We ran B2GP-PLYP-D3(BJ)//ωB97X-D3(BJ) on the gas-phase dissociative electron attachment e⁻ + ZnMe(O2CH) → ZnMe + O2CH⁻ (remark: not checked against measurements) and found that its 0 K thermochemical threshold energy is 1.14 eV.